single In atom on freestanding pristine monolayer 1T-HfSe$_2$, where it lands; r²SCAN+rVV10; Bader charge of In: 0.70 e; shortest In-Se distance: 2.96 Å
Al$_3$Sc (Pm-3m), In on the Al site; DFT (r2SCAN); Bader charge of In: -1.01 e; magnetic moment of In: 0.0 μB; relaxation volume: 6.9 Å³; shortest In-Sc distance: 2.93 Å; shortest In-Al distance: 2.94 Å